With r2SCAN, we obtain for an O atom (bonded to 3 In and 1 Ga; 3.26 Å from the defect) at an O vacancy (charge +2; the missing O was bonded to 2 In and 1 Ga; nearest metals Ga at 2.0 Å, In at 2.0 Å, In at 2.5 Å, In at 3.4 Å and In at 3.4 Å) in amorphous indium-gallium oxide (2:1 In:Ga) (remark: such values missed their lab check; a learned potential made the glass) a C_Q (e²qQ/h) of ¹⁷O of 4.40 MHz and an EFG asymmetry parameter η of 0.61.

With r2SCAN, we obtain for grain boundary diffusion of Si along the Σ5 (210)[001] symmetric tilt grain boundary in fcc Ir (remark: this method missed its lab check) a total activation energy for diffusion along [001] of 2.28 eV, a total activation energy for diffusion along [1-20] of 2.65 eV, an activation energy in the easiest direction minus the bulk value of -0.93 eV and an activation energy in the easiest direction minus the bulk value, plus the segregation energy of -2.21 eV.

With PBE0-D3(BJ)//ωB97X-D3(BJ), we obtain for the gas-phase reaction Ru(C2H5)Cp(CO)2 + SiH(OSiH3)3 → RuH(C2H5)(CO)2 + Si(OSiH3)3(cyclo[CHCHCHCHCH]) (second reactant: a molecular model of a hydride; surface modeled: silica) (remark: not checked against measurements) a ΔH‡ (298 K, singlet path, vs. separated reactants) of 169.3 kJ/mol.

Calculations on the post-reaction complex of the ligand exchange GaH2F + AlH3 → GaH3 + AlH2F in the gas phase (singlet state) with ωB97X-D3(BJ) yield a S − S(separated reactants) at 298 K and 1 bar of -141.0 J/(mol K), a r_Ga–Al (extra reactant–reactant bond) of 2.56 Å, a MBO(Ga–Al) for the additional bond between reactants 1 and 2 of 0.39, a r_Ga–H (extra reactant–reactant bond) of 1.74 Å, a MBO(Ga–H) for the additional bond between reactants 1 and 2 of 0.46 and a r_H–Al (extra reactant–reactant bond) of 1.74 Å.